First-principles data

RuCo, film with its surfaces parallel to the (001) planes, roughly 12 Å in thickness, outermost Ru sites occupied by Al by r²SCAN -> N(E) within ~0.2 eV of EF 1.002 states/eV per atom, near-EF spin polarization -7.96 %, largest single-site spin moment (m_max) 1.807 Bohr magnetons
InGaAs2 [C2] by PBE -> calculated band gap Eg 0.00 eV; vs experiment: Ga0.5In0.5As (alloy, F-43m): band gap = 0.81 eV
Ge [P43212], (001) surface, 3.6 Å film, hydrogen-capped by GLLB-SC -> calculated lowest direct band-gap energy E_dir 4.079 eV
(11-20) 9R-zinc sulfide surface, 3.7 Å thick layer by HSE06 -> ionization potential 6.87 eV; vs experiment: ZnS (phase not stated): ionisation energy = 7.5 eV (photothreshold)